- monoclinic Sr₂TiGeO₆ (C2/m), in the Sr₂TiSnO₆ lattice: HSE06 computed Eg (direct) 3.913 eV
- monoclinic Ba₄O₃F₂ (C2/m): r2SCAN+D4 (remark: doubtful) hole eff. mass (directional harmonic avg.) 3.436 m_0
- MgBeZn2S4 (R3m): HSE06 me* 0.24 m_0
- monoclinic Cs₂Na₃LiBiAs (Pm): LDA bulk elastic modulus 16 GPa
- BaCaCuAg (Amm2): WC computed bandgap 0.00 eV
- tetragonal MnFe₂Pd₃ (P4/mmm): MS1 (remark: not the ground state) electronic density of states near the Fermi level (within about 0.2 eV) 0.575 states/eV per atom, spin polarization near EF -51.68 %, largest atomic spin magnetic moment 3.952 μB
- tetragonal MgAg₂SnSe₄ (P4̄2m), -1.5% [001] uniaxial strain: r2SCAN E_strain 0.495 meV atom⁻¹, uniaxial stress (tension positive) -0.388 GPa
- rhombohedral Ag₂PbGeCl₆ (R3): HSE06 crystallographic density Dx 4.008 g/cm^3, mean distance to the closest neighbouring atom 2.533 Å, unit-cell edge length a 7.198 Å, unit cell dimension c 19.62 Å, average Ag-site bond length (6 nearest neighbors) 2.888 Å
- rhombohedral VS₂ (R3̄m): r2SCAN+rVV10 net spin moment 0.32 μB/atom
- orthorhombic BaSrCdAs₂ (Cmc2₁): rev-vdW-DF2 computed bandgap 0.49 eV
- tetragonal AgMg₂BO₄ (I4̄2m): PBEsol Debye temperature from elastic constants 523.2 K
- cubic YZrF₆ (Fm3̄m), ε = +1.5% along [110], all other strain components zero: HSE06 lowest q = 0 optical phonon frequency ν_opt (minus sign if imaginary) -272.6 cm^-1